Calculated properties

At the r2SCAN+rVV10 level, a single Cu adatom at a B step (with a triangular microfacet), with Ta in every second site of its edge, of Cu(111) (remark: the adatom is metastable, as it's lower once it enters or rearranges the surface; the added element's arrangement is assumed) shows an energy change on moving from the terrace to the foot of the step of -0.935 eV.
At the r2SCAN+rVV10 level, an isolated Ir adatom at an Mg-alloyed B-type step edge on Ir(111) (Mg in alternate edge sites) (remark: the adatom is metastable, as it's lower once it enters or rearranges the surface; the added element's arrangement is assumed) shows an energy change on moving from the terrace to the foot of the step of -1.008 eV.